DFT results

CuNi2Mn (space group No. 123); r²SCAN; maximum atomic magnetic moment μ_max: 3.64 μ_B; saturation magnetisation μ_0M_s: 1.22 T; magnitude of the spin polarization at the Fermi level: 53 %; energetic preference for ferromagnetism over the lowest-lying alternative ordering: 50.4 meV per magnetic atom